Simulation summary

1. tetragonal MoRu2Ni2 in I4mm, +1.5% shear, axes [001] and [110]: PET-OMat-S (machine-learned potential) (remark: without LO-TO splitting) highest zone-center phonon 241 cm⁻¹
2. hexagonal ScNb2B6 in P6/mmm: HSEsol theoretical band gap 0.00 eV
3. trigonal Nb2Ru in P-3m1, pressurized to 8 GPa: HISS volume 15.6 Å³ per atom
4. orthorhombic Zr2MgAl in Pmmm: MS-B86bl volume 20.7 Å³ per atom